Simulation summary

compound  system  method  remark  E_seg, energy with the dopant at the segregated site minus that with it at the film center [eV per Zn]
a free-standing (100) film of 6 cation layers cut from β (C2/m) Ga2O3  indexed on a 12.2 × 3.0 × 5.8 Å cell, 2×1 cell, bare, doped with 2 Zn for Ga and 1 O vacancy per 35 Å² cell, dopants in the second cation layer  r²SCAN+rVV10  this method missed its lab check  -0.042